Simulation summary

| formula | system | theory | remark | result |
|---|---|---|---|---|
| F in hcp Ru at the symmetric tilt grain boundary with boundary plane (10-12) and rotation axis [1-210] | A = 0.69 nm² per solute | RPBE | the same calculation in r2SCAN missed its lab check | segregation energy at the preferred site with respect to the substitutional position in bulk Ru (negative = exothermic) -1.03 eV |
| Co at the coincidence interface of Ru(0001) with Si-terminated 3C-SiC(111) | one solute atom per 0.76 nm², matched at 4:3 surface cells, rotated by 30°, SiC strained by 1.4% and 1.4% | DFT (PBEsol) | not checked against measurements; an idealized interface, with no sites tried inside the SiC | segregation energy at the preferred site with respect to the substitutional position in bulk Ru (negative = exothermic) -0.31 eV |
| Si at the coincidence interface of Ru(0001) with bcc Ta(110) | substituting on the most compressed Ru site, one solute atom per 0.76 nm², matched at 6:5 surface cells, rotated by 19.5°, Ta strained by 0.2% and -1.8% | DFT (r2SCAN) | not checked against measurements; an idealized interface, with no sites tried inside the Ta | E_seg vs. substitutional solute in bulk Ru (E_seg < 0: segregation favored) -0.04 eV |
| Ti at the Ru(0001)/TiN(001) coincidence interface | substitution at the most open Ru site, coverage one solute per 1.01 nm², 16 and 11 surface cells matched, relative rotation 4.3°, TiN strained 3.1% and -0.2% | DFT (r2SCAN) | not checked against measurements; an idealized interface, with no sites tried inside the TiN | E_seg vs. substitutional solute in bulk Ru (E_seg < 0: segregation favored) -0.48 eV |
| tungsten at the coincidence-lattice interface between Ru(0001) and the N-terminated (000-1) face of wurtzite-structure AlN | substituting on the most compressed Ru site, one solute atom per 0.76 nm², matched at 4:3 surface cells, rotated by 30°, AlN strained by 0.5% and 0.5% | DFT (r2SCAN) | not checked against measurements; an idealized interface, with no sites tried inside the AlN | E_seg vs. substitutional solute in bulk Ru (E_seg < 0: segregation favored) -0.22 eV |
| interfacial Mn at coincident Ru(0001)/low-quartz SiO2(0001) (O-terminated) | most stable interstitial site, solute density one per 0.82 nm², cells matched 13:4 at the surfaces, in-plane twist 13.9°, SiO2 strains -0.9% and -0.9% | DFT (r2SCAN) | not checked against measurements; an idealized interface, with no sites tried inside the SiO2 | E_seg vs. substitutional solute in bulk Ru (E_seg < 0: segregation favored) -1.59 eV |
| Ta at the coincidence interface of Ru(0001) with Ta-terminated WC-type TaN(0001) | one solute atom per 1.01 nm², with TaN strained 2.2% and 2.2% to fit a 16:13 surface-cell match at 13.9° rotation | DFT (r2SCAN) | not checked against measurements; an idealized interface, with no sites tried inside the TaN | segregation energy at the preferred site with respect to the substitutional position in bulk Ru (negative = exothermic) -0.21 eV |